According to PBE0-D3(BJ)/SMD//B3LYP-D4, the aqueous cleavage of the Hf-O bond of Hf(OH)3-OZr(OH)3 (a cluster model of doped or mixed HfO2) by F⁻ (3 additional explicit water molecules, 1 M etchant, pathway in which the metal first binds the incoming group) (remark: this method missed its lab check; the change with temperature is unreliable; the metal has fewer neighbors than in many solids, so may react far more easily than its film; the metal may hold too few waters; ωB97M-V's barriers on metals are below measured ones; forms with a further bridge, which can be much lower, were left out) has a log10 k (Eyring, per bond, k in s⁻¹, 80 °C, 1 M etchant) of 5.2.
At the PBE0-D3(BJ) on r²SCAN+rVV10 geometries level, the reaction Si-O + HBr → Si-Br + H-O of one molecule with one Si-O bond in amorphous MgSiO3 (at one 1.62 Å bond picked as typical, with the attacked Si bonded to 4 O, and the leaving O to 1 Si and 2 Mg at angles of 100° and 141° to the bond) (remark: the same calculation in r2SCAN+rVV10 missed its lab check on reaction energies; a learned potential made the glass; other bonds change too; the search is unsure in glasses with a metal; the molecule falls apart with no barrier; the attacked bond doesn't fully break; includes a lasting rearrangement of the glass) shows an energy of reaction from the separated gas molecule and glass, negative when energetically favored of 1.22 eV.